Simulation summary

Crystal & Space group & Method & Onset of interband transitions [eV] & Solar absorptivity of the opaque material [%] & Luminous transmittance T$_{lum}$ for a 10 nm thin film [%] & Hyperbolic spectral bandwidth Δ(ħω) [eV] & ⟨ε$_{2}$^inter⟩ (800–2500 nm) \\
\hline
PdPbO$_{2}$ & Imma & r²SCAN & 1.16 & 69 & 49 & 0.00 & 0.72 \\
Mo$_{3}$WTe$_{2}$Se$_{2}$S$_{4}$ & P3m1 & r2SCAN+rVV10 & 0.98 & 60 & 31 & 0.00 & 1.8 \\
SrSn2 & P63mc & r²SCAN & 0.33 & 54 & 19 & 0.00 & 5.2 \\
SnAuYTe$_{3}$ & Cmcm & r2SCAN+rVV10 & 0.97 & 52 & 17 & 0.00 & 3.3 \\
YbAl2Si2O8 & P-3c1 & r²SCAN & 2.99 & 94 & 97 & 0.00 & 0.03 \\
HfTeSe & P2$_{1}$/m & r2SCAN+rVV10 & 0.98 & 59 & 35 & 0.00 & 3.3 \\
HoD3-type TmH$_{3}$ & - & r²SCAN & 2.12 & 77 & 75 & 0.00 & 0.00 \\
ZnBaSbF & P4/nmm & r²SCAN & 1.99 & 69 & 52 & 0.02 & 0.09 \\